First-principles data

We ran ωB97M-V//r2SCAN+rVV10 on the reaction O-Mn(EtCp)* + HCOOH → O-Mn(O2CH)* + EtCpH (co-reactant's ligand exchange; following O-H* + Mn(EtCp)2 → O-Mn(EtCp)* + EtCpH; the grafted Mn is bonded to one O and one OH of the surface) on SiO₂(101) surface (α-cristobalite) bearing 4.9 OH/nm² as single silanols (1.63 nm² cell) (remark: r2SCAN+rVV10 missed its lab check on barriers) and found that its forward reaction barrier from the adsorbed state is 0.65 eV, its ΔE‡ measured from the infinitely separated reactants is -0.34 eV, its reverse reaction barrier relative to the adsorbed product state is 0.91 eV and its ΔE‡_overall, largest rise from any state to a subsequent one, desorption step included is 0.89 eV.
When a surface Cu atom (bonded to 9 Cu, and to C of the adsorbate; 0.1 Å above the adsorbate-free surface's top heavy atom; one of 6 alike) beside the adsorbed product of the step AlMe2* → AlMe* + Me* (earlier: AlMe3 monomer dissociates at its bond to Me) on bare Cu(111) (coverage 1.14 per nm²) is calculated with RPBE ΔSCF on r2SCAN+rVV10 geometries (remark: its lab check passed, but had no case like this; the product may have lower forms), the Cu 2p3/2 core-level binding energy (CLBE, Fermi-level reference, aligned to one measured peak) is 932.62 eV and the Cu 2p3/2 CLS relative to the substrate component is -0.19 eV.
When a normal Ge–Ge bond in the vicinity of the Ge(001)-GeO₂ interface (model no. 2) (0.0 Å into the Ge from interface 1, total charge 0, reaction: Ge-Ge + H2O → Ge-OH + H-Ge) is calculated with RPBE (remark: one path at one site in one model; the bonds that change differ from those named; not checked against measurements), the IS energy referenced to the separated reactants, neutral site and gas-phase H₂O is 0.53 eV, the TS energy referenced to the separated reactants, neutral site and gas-phase H₂O is 2.12 eV and the E_FS − E(site⁰) − E(H₂O, gas) is 1.21 eV.
When zirconium-site cobalt in monoclinic ZrO₂ (charge 0, spin 5/2, about C1 symmetry, nucleus: O with 1 Co at 2.06 Å and 3 Zr at 2.13 to 2.24 Å, 2.06 Å from the atom with the most spin) is calculated with DFT-HSE06, the p-orbital spin population in the atom's PAW sphere is 0.070 electrons.